[DFT (r2SCAN)] CaCu2Ge2 (space group I4/mmm): spectral position of the reflectivity minimum = 650 nm, reflectance R(λ_dip) = 36 %
[DFT (r2SCAN)] CuGaY (space group P-6m2, #187): spectral position of the reflectivity minimum = 410 nm, reflectance R(λ_dip) = 29 %
[DFT (r2SCAN)] SSi2TeZr2 (space group P4mm, #99): spectral position of the reflectivity minimum = 420 nm, reflectance R(λ_dip) = 39 %
[DFT (r2SCAN)] La2Zn (space group C2/m, #12): spectral position of the reflectivity minimum = 660 nm, reflectance R(λ_dip) = 69 %